Calculated properties

When Nb₂RhPt₉ [P4/mmm] is calculated with r2SCAN, the volume is 15 Å³/atom.